Ir-Rh compound IrRh3 in Pmmm, No. 47, (110) facet, 10.9 Å slab by WC (remark: doubtful: it includes the strain energy of another functional's geometry) -> γ_surf 2.49 J m⁻²
ordered CoGa0.75Al0.25 in P4/mmm, No. 123, (110) facet, 10.0 Å slab by HISS (remark: doubtful: it includes the strain energy of another functional's geometry) -> γ_surf 2.06 J m⁻²